Computed values

Calculations on TiCuGa (Immm, No. 71) with DFT (r2SCAN) yield a magnetization M of 0.00 μB per atom.

Calculations on CaMnAmTiO6 (Pc) with r2SCAN+U yield an average volume per atom of 11.5 Å³ per atom.